Within HSE06 + spin-orbit coupling, electrons in AgMg2InSe4 (space group I-42m) is found to have a 900 K Seebeck coefficient when doped to 1e+18 carriers per cubic centimeter of -418 uV/K, a 900 K Seebeck coefficient when doped to 1e+19 carriers per cubic centimeter of -227 uV/K and a 900 K Seebeck coefficient when doped to 1e+20 carriers per cubic centimeter of -82 uV/K.
N-type conduction in hexagonal LuCuO₂ (space group P6₃/mmc) was studied in r2SCAN + spin-orbit coupling, where its 900 K Seebeck coefficient when doped to 1e+18 carriers per cubic centimeter equals -638 uV/K, its 900 K Seebeck coefficient when doped to 1e+19 carriers per cubic centimeter equals -441 uV/K, its 900 K Seebeck coefficient when doped to 1e+20 carriers per cubic centimeter equals -259 uV/K and its 900 K Seebeck coefficient when doped to 1e+21 carriers per cubic centimeter equals -136 uV/K.
Electrons in gamma-BaAlF5 (space group P21) was studied in HSE06 + spin-orbit coupling, where its 900 K Seebeck coefficient when doped to 1e+18 carriers per cubic centimeter equals -548 uV/K, its 900 K Seebeck coefficient when doped to 1e+19 carriers per cubic centimeter equals -351 uV/K and its 900 K Seebeck coefficient when doped to 1e+20 carriers per cubic centimeter equals -167 uV/K.
Within r2SCAN + spin-orbit coupling, holes in the valence band of monoclinic LuNbO₄ (space group P2/c) is found to have a 900 K Seebeck coefficient when doped to 1e+18 carriers per cubic centimeter of 827 uV/K, a 900 K Seebeck coefficient when doped to 1e+19 carriers per cubic centimeter of 629 uV/K, a 900 K Seebeck coefficient when doped to 1e+20 carriers per cubic centimeter of 432 uV/K and a 900 K Seebeck coefficient when doped to 1e+21 carriers per cubic centimeter of 244 uV/K.
Within r2SCAN + spin-orbit coupling, n-type conduction in tetragonal CuIn₃P₂S₂ (space group P4̄m2) (remark: The undoped crystal's own electrons and holes change the coefficient by 10 μV/K or more up to 10¹⁸ per cm³ at 600 K and up to 10¹⁹ at 900 K, and the second set's often at heavier doping and lower temperature too. Those values hang on the gap, and on giving electrons and holes the same relaxation time. r2SCAN usually makes a gap too narrow. HSE06 gives these bands a gap of 1.02 eV) is found to have a 900 K Seebeck coefficient when doped to 1e+18 carriers per cubic centimeter of -147 uV/K, a 900 K Seebeck coefficient when doped to 1e+19 carriers per cubic centimeter of -142 uV/K and a 900 K Seebeck coefficient when doped to 1e+20 carriers per cubic centimeter of -75 uV/K.
Within r2SCAN + spin-orbit coupling, holes in Mg2InVN4 (space group Pmn21) is found to have a 900 K Seebeck coefficient when doped to 1e+18 carriers per cubic centimeter of 803 uV/K, a 900 K Seebeck coefficient when doped to 1e+19 carriers per cubic centimeter of 605 uV/K, a 900 K Seebeck coefficient when doped to 1e+20 carriers per cubic centimeter of 407 uV/K and a 900 K Seebeck coefficient when doped to 1e+21 carriers per cubic centimeter of 215 uV/K.
Holes in the valence band of orthorhombic CdZn₃Se₄ (space group Amm2) was studied in r2SCAN + spin-orbit coupling, where its 900 K Seebeck coefficient when doped to 1e+18 carriers per cubic centimeter equals 672 uV/K, its 900 K Seebeck coefficient when doped to 1e+19 carriers per cubic centimeter equals 475 uV/K, its 900 K Seebeck coefficient when doped to 1e+20 carriers per cubic centimeter equals 284 uV/K and its 900 K Seebeck coefficient when doped to 1e+21 carriers per cubic centimeter equals 127 uV/K.
Within HSE06 + spin-orbit coupling, electrons in RbAlO2 (space group Fd-3m) is found to have a 900 K Seebeck coefficient when doped to 1e+18 carriers per cubic centimeter of -516 uV/K, a 900 K Seebeck coefficient when doped to 1e+19 carriers per cubic centimeter of -319 uV/K and a 900 K Seebeck coefficient when doped to 1e+20 carriers per cubic centimeter of -141 uV/K.
Holes in the valence band of tetragonal Ba₈Bi₄OF₂ (space group I4/mmm) was studied in r2SCAN + spin-orbit coupling (remark: The undoped crystal's own electrons and holes change the coefficient by 10 μV/K or more up to 10¹⁹ per cm³ at 300 K, up to 10¹⁹ at 600 K and up to 10²⁰ at 900 K, and the second set's often at heavier doping and lower temperature too. Those values hang on the gap, and on giving electrons and holes the same relaxation time. r2SCAN usually makes a gap too narrow. HSE06 gives these bands a gap of 0.38 eV), where its 900 K Seebeck coefficient when doped to 1e+18 carriers per cubic centimeter equals 44 uV/K, its 900 K Seebeck coefficient when doped to 1e+19 carriers per cubic centimeter equals 60 uV/K and its 900 K Seebeck coefficient when doped to 1e+20 carriers per cubic centimeter equals 105 uV/K.
Holes in the valence band of monoclinic Cd₃Te₂Se (space group Cc) was studied in HSE06 + spin-orbit coupling, where its 900 K Seebeck coefficient when doped to 1e+18 carriers per cubic centimeter equals 634 uV/K, its 900 K Seebeck coefficient when doped to 1e+19 carriers per cubic centimeter equals 437 uV/K, its 900 K Seebeck coefficient when doped to 1e+20 carriers per cubic centimeter equals 246 uV/K and its 900 K Seebeck coefficient when doped to 1e+21 carriers per cubic centimeter equals 90 uV/K.
Within HSE06 + spin-orbit coupling, n-type conduction in orthorhombic Mg₆Sn₂Si (space group Immm) is found to have a 900 K Seebeck coefficient when doped to 1e+18 carriers per cubic centimeter of -123 uV/K, a 900 K Seebeck coefficient when doped to 1e+19 carriers per cubic centimeter of -196 uV/K, a 900 K Seebeck coefficient when doped to 1e+20 carriers per cubic centimeter of -265 uV/K and a 900 K Seebeck coefficient when doped to 1e+21 carriers per cubic centimeter of -106 uV/K.
Holes in Na(CH4ON2)Cl·H2O (space group C2) was studied in r2SCAN + spin-orbit coupling (remark: The holes are so heavy that they may hop rather than move in bands, which the calculation assumes), where its 900 K Seebeck coefficient when doped to 1e+18 carriers per cubic centimeter equals 817 uV/K, its 900 K Seebeck coefficient when doped to 1e+19 carriers per cubic centimeter equals 619 uV/K, its 900 K Seebeck coefficient when doped to 1e+20 carriers per cubic centimeter equals 420 uV/K and its 900 K Seebeck coefficient when doped to 1e+21 carriers per cubic centimeter equals 219 uV/K.
N-type conduction in orthorhombic Ga₂TiO₅ (space group Cmcm) was studied in HSE06 + spin-orbit coupling, where its 900 K Seebeck coefficient when doped to 1e+18 carriers per cubic centimeter equals -738 uV/K, its 900 K Seebeck coefficient when doped to 1e+19 carriers per cubic centimeter equals -541 uV/K, its 900 K Seebeck coefficient when doped to 1e+20 carriers per cubic centimeter equals -346 uV/K and its 900 K Seebeck coefficient when doped to 1e+21 carriers per cubic centimeter equals -179 uV/K.
Within HSE06 + spin-orbit coupling, holes in rock-salt YSb (space group Fm-3m) is found to have a 900 K Seebeck coefficient when doped to 1e+18 carriers per cubic centimeter of -22 uV/K, a 900 K Seebeck coefficient when doped to 1e+19 carriers per cubic centimeter of -22 uV/K, a 900 K Seebeck coefficient when doped to 1e+20 carriers per cubic centimeter of -20 uV/K and a 900 K Seebeck coefficient when doped to 1e+21 carriers per cubic centimeter of 16 uV/K.
Holes in the valence band of trigonal Rb₃Er(PO₄)₂ (space group P3̄m1) was studied in HSE06 (remark: The holes are so heavy that they may hop rather than move in bands, which the calculation assumes), where its 900 K Seebeck coefficient when doped to 1e+18 carriers per cubic centimeter equals 862 uV/K, its 900 K Seebeck coefficient when doped to 1e+19 carriers per cubic centimeter equals 663 uV/K, its 900 K Seebeck coefficient when doped to 1e+20 carriers per cubic centimeter equals 465 uV/K and its 900 K Seebeck coefficient when doped to 1e+21 carriers per cubic centimeter equals 265 uV/K.
Within r2SCAN + spin-orbit coupling, electrons in spinel MgSc2Se4 (space group Fd-3m) is found to have a 900 K Seebeck coefficient when doped to 1e+18 carriers per cubic centimeter of -626 uV/K, a 900 K Seebeck coefficient when doped to 1e+19 carriers per cubic centimeter of -430 uV/K, a 900 K Seebeck coefficient when doped to 1e+20 carriers per cubic centimeter of -253 uV/K and a 900 K Seebeck coefficient when doped to 1e+21 carriers per cubic centimeter of -124 uV/K.